Calculated properties

I6 K1 Rb2 Tl3 (No. 12) | DFT-r2SCAN | electron effective mass 0.44 mₑ
Cd3 Mg3 S1 Se5 (No. 8) | PBEsol+D3(BJ) | electron effective mass 0.15 mₑ
ordered Hf0.8Zr0.2Se2 (No. 12) | DFT (LDA) (remark: doubtful: the gap is so narrow that the bands may be inverted) | electron effective mass 0.42 mₑ
MgCdSe2 (I-42d) | DFT-PBEsol | electron effective mass 0.14 mₑ